Simulation summary

[r²SCAN] fluorite AmO2, +2.25% biaxial strain in the (001) plane (remark: without LO-TO splitting): highest Γ-point phonon frequency = 457 cm^-1
[MS-PBEl] AgAlS2 (Ama2): formation energy from the elements = -0.6 eV/atom